Within HSE06, as a correction to r2SCAN+rVV10, the (101) face of Bi2In4Se9 [P21/m] is found to have an E_vac − E_VBM (HSE06) of 5.27 eV and an electron affinity χ of the lowest-energy surface calculated with HSE06 of 3.52 eV.
Within HSE06, as a correction to r2SCAN+rVV10, the (100) face of clausthalite (PbSe) is found to have an E_vac − E_VBM (HSE06) of 4.50 eV and an electron affinity χ of the lowest-energy surface calculated with HSE06 of 3.75 eV. In experiments on PbSe (Fm-3m), the electron affinity is 4.2 eV.
The (101) face of LaAsTe [Pnma] was studied in HSE06, as a correction to r2SCAN+rVV10, where its E_vac − E_VBM (HSE06) equals 4.15 eV and its electron affinity χ calculated with HSE06 equals 3.71 eV.
The (100) face of PbUO4 [Pbcm] was studied in HSE06, as a correction to r2SCAN+rVV10, where its E_vac − E_VBM (HSE06) equals 5.37 eV and its electron affinity χ calculated with HSE06 equals 2.31 eV.